First-principles data

Formula	System	Theory	Remark	Reaction Gibbs energy Δ_rG at 400 °C and 1 bar [kJ mol⁻¹]
gas-phase reaction WF6 + SiH3OSiOSiH3 → W(SiF(OSiH3)2)F5	second reactant: a molecular model of a twofold Si, which is a silylene; surface modeled: silica	ωB97M-V//ωB97X-D3(BJ)	not checked against measurements	-21.8